Calculated properties

crystal & case & functional & remark & E_a(molecular desorption, 250 °C) in the Arrhenius rate law [eV] & log10 of the rate constant for non-dissociative desorption in s⁻¹ at 150 °C & log10 of the rate constant for non-dissociative desorption in s⁻¹ at 250 °C & log10 of the rate constant for non-dissociative desorption in s⁻¹ at 350 °C \\
\hline
amorphous SiO2 with 4.1 OH per nm² & Mo(CO)6 adsorbed on a full inhibitor layer of benzotriazole (bound by benzotriazole + OH* → C6H4N3* + H2O; 2.1 per nm²), 1.45 nm² cell & transition-state theory on optB88-vdW//r2SCAN+rVV10 & not checked against measurements; one patch of a glass that a learned potential made; the slab has a lower form; with estimated vibrations & 0.82 & 6.6 & 8.5 & 9.8 \\